Simulation summary

Task: estimate the r²SCAN on HSE06 geometries result for the Ga_Al–Ti_Al center in AlN (0 charge state, S = 1/2, symmetry close to C1).
Answer: spin population summed over all Al atoms 0.05 electrons, spin population summed over all Ga atoms 0.01 electrons, spin population summed over all N atoms 0.09 electrons and spin population summed over all Ti atoms 0.85 electrons

Q: What does HSE06 hybrid DFT give for the Zn_Al–Cu_i center in α-Al2O3 (R-3c, #167) (+1 charge state, S = 1/2, symmetry close to C1)?
A: The spin population summed over all Al atoms is 0.00 electrons, the spin population summed over all Cu atoms is 0.70 electrons, the spin population summed over all O atoms is 0.30 electrons and the spin population summed over all Zn atoms is 0.00 electrons.